Calculated properties

crystal, symmetry, functional, hole density-of-states effective mass [m₀], NV (300 K) [per cm³], energy separation between the two highest valence bands [eV]
YPSe3S, P-1, r2SCAN+rVV10, 4.6, 2.5e+20, 0.23
LuPS4, "P-1, No. 2", r2SCAN+rVV10, 2.4, 9.5e+19, 0.07
HfBaBr6, "C2/m, No. 12", r2SCAN+rVV10, 3.8, 1.9e+20, 0.02
HgLiOCl, "Pmma, No. 51", r2SCAN+rVV10, 1.8, 6.3e+19, 0.23